Calculated properties

r2SCAN on r2SCAN+rVV10 geometries run on clean (10-10) surface of GaN, Hf atom (bonded to 4 Cl, and to 2 N of the surface) of intact adsorbed HfCl4, at a coverage of 1.01/nm² finished: atoms-in-molecules (AIM) charge on Hf in the ground state = 2.36 e
HSE06 on r2SCAN geometries run on a-InGaZnO (In:Ga:Zn = 3:1:1), O atom (neighbours In at 2.09 Å (which has 6 O), In at 2.21 Å (5 O), In at 2.22 Å (6 O), Zn at 2.37 Å (5 O); 2.62 Å from the defect) at an O vacancy with one H 2.2 Å away (charge -1; as H on metal; the missing O was bonded to 2 In and 1 Zn; the metals nearest to the vacant site are In at 1.6 Å, Zn at 1.7 Å, In at 2.4 Å, Ga at 3.3 Å and In at 3.5 Å) (remark: such values missed their lab check; a learned potential made the glass; it may ionize in a larger cell; metals trap two of the electrons, and in HSE06 such forms are almost never as stable as charge +1; the sign means little, as η is near 1) finished: C_Q(¹⁷O) = -3.51 MHz, EFG asymmetry parameter η = 0.93
ωB97M-V on a saddle from the learned potential OrbMol-v2 run on the gas-phase abstraction W(CH3)6 + Cl → W(CH2)(CH3)5 + HCl (remark: not checked against measurements; DFT didn't confirm this saddle) finished: relative electronic energy of the doublet TS (separated reactants = 0) = -22.5 kJ mol⁻¹
ωB97X-D3(BJ) run on an intermediate of the gas-phase ligand exchange ReF6 + AlH3 → ReHF5 + AlH2F, doublet, with both the old and the new bonds finished: ΔS with respect to the free reactants at 298 K and 1 bar = -138.0 J/(mol K), length of the additional Re-Al bond between the two reactants = 3.03 angstrom, Mayer bond index of the additional Re–Al bond joining the two reactants = 0.17, sum of Hirshfeld charges on the atoms of the first reactant = -0.19 e, sum of atomic spin populations over the first reactant = 1.00
r2SCAN ΔSCF on r2SCAN+rVV10 geometries run on hydroxylated monoclinic HfO2(-111), with 2.3 terminal OH, 2.3 bridging OH and 2.3 H2O per nm², surface Hf atom (bonded to 6 O; 2.3 Å below the adsorbate-free surface's top heavy atom) beside intact adsorbed Hf(NMe2)4, coverage 0.76 per nm² (remark: its lab check passed, but had no case like this; its calibration, in a metal, may not carry over; at best metastable, as a reacted form is lower; a bond of the surface opens; less sure for a transition metal in a compound) finished: Hf 4f7/2 BE (vs. E_vac of the adsorbate-free surface, one-point calibration to experiment) = 20.91 eV
DFT (LDA) run on an SnS-type monolayer of SiGeS2 (Si and S above, Ge and S below), relaxed from a polar start (remark: not checked against measurements; the polarization's branch is taken from another method; another form is lower than the polar one) finished: in-plane 2D polarization = 554 pC/m, effective charge from the dipole moment per metal atom divided by its polar displacement = 4.6 e
BEEF-vdW on rescaled rev-vdW-DF2 geometries run on substitutional Pt at the Zr site 1.1 Å below the Si-terminated ZrSi2(021) surface, lattice parameters c < a < b (remark: the same calculation in rev-vdW-DF2 missed its lab check on pure metals) finished: substitution energy E_sub (Pt on the Zr site, elemental solid reference states) = 1.36 eV, ΔE_seg (this site minus the equivalent site at 4.6 Å depth) = -1.41 eV
r2SCAN + Kubo-Greenwood on PBEsol geometries run on TiAl3 (I4/mmm), Ti randomly substituted for Al, D022 structure, 12.0 per 100 lattice sites (16% of the Al sites), ferromagnetic starting moments, static lattice, direction-averaged (remark: from only two cells; this functional tends to overestimate metals' moments; relaxed without spin) finished: residual resistivity ρ_↑ of the spin channel parallel to the initial magnetic moments = 430 uOhm cm, single-spin-channel residual resistivity ρ0 (spin antiparallel to the initial magnetisation) = 360 uOhm cm
optB88-vdW//rev-vdW-DF2 run on the reaction Ru(acac)2(CO)2* → Ru(CH3C(O)CHC(CH2)O)(acac)(CO)2* + H* on Ru(10-15) precovered with 4.1 CH3 per nm², 1.69 nm² cell, acac: acetylacetonate (remark: the same calculation in rev-vdW-DF2 missed its lab check on clean surfaces' barriers) finished: reaction barrier measured from the adsorbed reactant = 0.68 eV
r2SCAN with HSE06 band edges run on AlGa3P4 (P-43m), Cu_i, alloy with ordered site occupancies, growth conditions best suited to forming the defect, μ_Cu − μ_Cu(elemental) = 0 eV (remark: a lower state may be missing; not checked against measurements) finished: formation energy (charge +1, Fermi level at VBM) = 0.41 eV, formation energy (charge 0, Fermi level at VBM) = 2.58 eV, defect formation energy at mid-gap = 1.55 eV
DD-r2SCAN + one-dimensional multiphonon theory with HSE06 coupling run on c-Si, Mn_i–Ga_Si center, total spin moment of 5 μB in the +1 charge state and 4 μB in the 0 charge state (remark: from an extrapolated curve; other routes probably dominate; such values missed their lab check badly, and real capture can be far faster) finished: electron capture cross-section σn at 300 K via direct multiphonon emission, defect charge q = +1 before capture = 1e-16 cm²
harmonic transition-state theory on RPBE//rev-vdW-DF2 run on splitting of Al(CH3)2* into Al(CH3)* and CH3* on the NiAl(100) surface with aluminum as the outermost layer finished: log10 kf(200 °C) in s⁻¹ = 11.7, log10 kf(300 °C) in s⁻¹ = 11.9, log10 kf(400 °C) in s⁻¹ = 12.0, log10(k_rev/s⁻¹) at 300 °C, per site at unit coverages = 2.6